[SevenNet-l3i5+D3(BJ) (machine-learned potential)] α-cristobalite SiO2 (space group P41212): total energy with respect to the P213 structure = -7.50 meV per atom
[PET-OMAD-S (machine-learned potential)] ruthenium monosilicide (space group Fm-3m): total energy with respect to the P213 structure = 682.8 meV per atom
[RPBE] cobalt monosilicide (space group Pmmn) (remark: doubtful: it includes the strain energy of another functional's geometry): total energy with respect to the P213 structure = 180.4 meV per atom